Crystal & Space group & Case & Functional & Remark & Result \\
\hline
cubic gallium phosphide & F$\bar{4}$3m, No. 216 & (111) surface, 18.9 Å slab with stepped termination, surface cell a = 7.71 Å, b = 7.71 Å, γ = 60°, one of its two surfaces, P site at depth 0.94 Å from the outermost atom & r²SCAN & may depend on the slab's thickness & q$_{Bader}$ -0.80 e; d$_{min}$(P-Ga) 2.332 Å \\
ZrS2 & P-3m1 & (10-10) surface, 1T polytype, 15.9 Å slab, with a stepped cut in a cell of 3.68 × 11.71 Å, for the S atom 2.47 Å below the outermost atom & r2SCAN+rVV10 & - & q$_{Bader}$ -1.10 e; d$_{min}$(S-Zr) 2.559 Å \\
rhombohedral bismuth & R$\bar{3}$m, No. 166 & (10$\bar{1}$1) surface, A7 structure, 18.7 Å slab, with a stepped cut in a cell of 9.06 × 9.80 Å at 62°, on one of the slab's two faces, for the outermost Bi atom & r²SCAN & may depend on the slab's thickness & q$_{Bader}$ -0.02 e; shortest bismuth–bismuth separation, lesser of 2 distinct values 3.019 Å; shortest Bi-Bi distance, higher of its 2 distinct values 3.051 Å \\
hexagonal molybdenum phosphide & P$\bar{6}$m2, No. 187 & (10$\bar{1}$0) surface, WC-type structure, 16.8 Å slab, cut between atomic planes 1.87 Å apart, with P outermost on one side and Mo on the other, reconstructed in a cell of 6.36 × 6.47 Å, on the side cut with Mo outermost, for the Mo atom 1.43 Å below the outermost atom & r²SCAN & r2SCAN probably overstates the clean faces' magnetism & q$_{Bader}$ 0.76 e; d$_{min}$(Mo-P) 2.385 Å \\